Calculated properties

Formula	Symmetry	System	Theory	Result
NiSn4	Ccce	-	r2SCAN	energy width ΔE of the hyperbolic window 0.00 eV; mean ε2 over 800–2500 nm (interband only, no Drude term) 63
Rb2PtI4Cl2	C2/m	-	r2SCAN+rVV10 shifted to the HSE06 gap	computed offset of the absorption onset above the band gap 0.76 eV; threshold energy for direct absorption of 10 per micrometer 2.42 eV; direct absorption coefficient at 589 nm 1.9 per μm; maximum theoretical PV efficiency for a 0.5-micrometer-thick absorber (direct absorption only) 12.0 %
hexagonal PtTmAs	No. 194	-	r2SCAN	Fermi-level density of states 0.20 per eV per atom
hexagonal SnIrHf	No. 189	-	r2SCAN	DOS at the Fermi level (SOC included) 0.18 per eV per atom
K2Mg3S4	P2/c	-	r2SCAN+rVV10	average QTAIM atomic volume of K 22.4 Å^3; average QTAIM atomic volume of Mg 6.2 Å^3; average QTAIM atomic volume of S 39.8 Å^3
Rh4AsP	R-3m	-	r2SCAN	⟨q$_{Bader}$⟩(Rh) -0.07 e; ⟨q$_{Bader}$⟩(As) 0.23 e; ⟨q$_{Bader}$⟩(P) 0.06 e
cubic IrCrNbTi	No. 216	-	r2SCAN	free-carrier plasma energy without interband screening 3.38 eV; position of the lowest plasmon resonance 9.47 eV; quasi-static Q$_{LSPR}$ (−ε$_1$/ε$_2$) at 633 nm 0.06; percentage of solar radiation absorbed by an opaque slab 37 %; luminous transmittance T$_{lum}$ for a 10 nm thin film 11 %; mean ε2 over 800–2500 nm (interband only, no Drude term) 43
HgCo(SeCN)4	I-4	-	r2SCAN	Co local moment 2.39 μB
hexagonal Al$_3$AuNi$_2$Zr$_3$	No. 189	-	r2SCAN	4d-projected electron count per Zr site in the occupied bands 3.1; Zr 4d-band center vs. E$_F$ (occupied states) -2.14 eV; 3d-projected electron count per Ni site in the occupied bands 8.8; Ni 3d-band center vs. E$_F$ (occupied states) -2.19 eV; 5d-projected electron count per Au site in the occupied bands 9.4; Au 5d-band center vs. E$_F$ (occupied states) -6.43 eV
orthorhombic CrInK$_2$F$_6$	No. 59	-	r2SCAN+U	net magnetization 0.30 Bohr magnetons per atom
triclinic C$_8$H$_7$F$_3$O$_6$PbS	No. 2	-	r2SCAN+rVV10 shifted to the HSE06 gap	long-wavelength index of refraction 1.81; high-frequency dielectric constant 3.26; refractive index at 589 nm 1.89; Δn(λ → ∞) 0.425; birefringence at 589 nm 0.542; ν$_d$ 11
monoclinic Pd$_8$ScSb$_2$	No. 12	-	r2SCAN	5p-projected electron count per Sb site in the occupied bands 3.2; Sb 5p-band center vs. E$_F$ (occupied states) -4.26 eV
Au3Ga2Bi2	C2/m	-	r2SCAN	DOS at the Fermi level (SOC included) 0.26 per eV per atom
orthorhombic Zr$_2$HfN$_3$	No. 71	-	r2SCAN	free-carrier plasma frequency 8.00 eV; rms band velocity at the Fermi level 9.69 ×10⁵ m/s; bulk resistivity × electron mean free path 7.77 ×10⁻¹⁶ Ω m²; lowest free-carrier plasma energy 7.05 eV; max. plasma freq. 8.84 eV; resistivity × MFP along the best axis 6.61 ×10⁻¹⁶ Ω m²
orthorhombic IrMo$_2$Ta$_3$	No. 65	-	r2SCAN	free-carrier plasma energy without interband screening 4.55 eV; smallest eigenvalue of the unscreened plasma frequency tensor 4.27 eV; position of the lowest plasmon resonance 16.15 eV; percentage of solar radiation absorbed by an opaque slab 38 %; luminous transmittance T$_{lum}$ for a 10 nm thin film 11 %; energy width ΔE of the hyperbolic window 0.00 eV
triclinic C$_{13}$H$_{10}$Br$_2$FNO	No. 2	-	r2SCAN+rVV10	C24 -0.7 GPa; C25 -0.3 GPa; C26 1.0 GPa; C34 0.0 GPa; C35 0.9 GPa; C36 -0.4 GPa
orthorhombic UPbLiS$_4$	No. 74	-	r2SCAN	distance to the convex hull 51 meV per atom; cohesion energy 4.38 eV/atom; density 5.64 g cm⁻³; ΔE$_f$ with SOC -1.255 eV/atom
Y2RuIr3Ga4	P-4m2	-	r2SCAN	R at λ = 450 nm 57 %; R at λ = 550 nm 56 %; R at λ = 633 nm 58 %; R at λ = 650 nm 58 %
hexagonal Al$_2$Rb$_3$H$_9$	No. 194	-	r2SCAN	conduction-band effective mass 0.55 m_e
rhombohedral Ir$_3$La$_2$Si	No. 166	Mössbauer signal from 193Ir nuclei	r2SCAN	iridium isomer shift referenced to metallic iridium 0.55 mm/s
C9H10HoNO9	P-1	-	r2SCAN+rVV10	C45 -5.8 GPa; C46 0.4 GPa; C56 -2.2 GPa
CoSnF6	R-3	-	r2SCAN+U	electron DOS mass m$_{de}$ 0.61 m_e; effective conduction band density of states (300 K) 1.2e+19 per cm³; E(next same-spin CB) − E(lowest CB) 0.70 eV; valence-band density-of-states effective mass 34 m_e; effective density of states in the valence band at 300 K 5e+21 per cm³; spacing between the uppermost valence band and the next one of like spin 0.00 eV
PbN2Br2	#12	-	r2SCAN+rVV10	distance to the convex hull 37 meV per atom; cohesion energy 3.75 eV/atom; density 4.23 g cm⁻³; ΔE$_f$ with SOC -0.558 eV/atom
monoclinic BaRbSbSe$_4$	No. 11	-	r2SCAN+rVV10	magnitude of the Ba quadrupole coupling constant 30.9 MHz; highest ν$_{NQR}$(Ba) 16.0 MHz; electric field gradient V$_{zz}$ at Sb 3.21 ×10²¹ V/m²; η of the EFG at Sb 0.28; magnitude of the Sb quadrupole coupling constant 42.1 MHz; highest ν$_{NQR}$(Sb) 12.4 MHz